First-principles data

Within r2SCAN on HSE06 geometries, lanthanum on the zirconium site in m-ZrO2 (charge +2, spin 3/2, about C1 symmetry, nucleus: Zr with 7 O at 2.03 to 2.33 Å, 5.72 Å from the atom with the most spin) (remark: a lower, rearranged state exists; the isotropic part lacks core polarization; in a test radical the isotropic part was over 25% off the all-electron value) is found to have a Zr-91 spin-dipolar hyperfine constant A_dip (A∥ = A_iso + 2A_dip) of -1.48 MHz.